Calculated properties

| formula | space group | system | method | remark | result |
|---|---|---|---|---|---|
| gas-phase reaction Fe(nacnac)3 → Fe(nacnac)2 + nacnac | - | nacnac: N,N'-dimethyl-2,4-pentanediiminato | a collision-limit estimate on PBE0-D3(BJ) | not checked against measurements; the functionals disagree widely; a ground state's spin is unsure; at the collision or kT/h limit | upper-bound log10 k(p→∞) at 200 °C, with k in s⁻¹ 13.0; upper-bound log10 k(p→∞) at 300 °C, with k in s⁻¹ 13.1; upper-bound log10 k(p→∞) at 400 °C, with k in s⁻¹ 13.1 |
| SiH(NMe2)3 adsorbed on hydroxylated hexagonal La2O3(0001), with 10.0 OH per nm² | - | coverage 0.83 per nm², intact | r2SCAN+rVV10 | one of several forms of this termination; the surface is metastable, as it has a lower form | shortest bond length between an H atom of the adsorbate and an La atom of the surface 2.40 Å; shortest bond length between an Si atom of the adsorbate and an O atom of the surface 1.74 Å; smallest H-acceptor separation among surface-donated O-H···N hydrogen bonds 1.99 Å; largest Δr(Si–N) upon adsorption 0.085 Å; largest Δr(Si–H) upon adsorption 0.078 Å |
| hafnia | P2<sub>1</sub>/c, monoclinic | baddeleyite structure, axes a < b < c, β = 100°, in compression along [100], other stresses relaxed | HSE06 on r2SCAN geometries | not checked against measurements | ideal strength in compression (estimated at the strain where the r2SCAN stress peaks) 18.7 GPa |
| gaseous Hf(CH2SiH2CH2SiH2(cyclo[CHCHCHCHCH]))Cl3 | - | - | ωB97X-D3(BJ) | - | permanent dipole moment 3.85 D |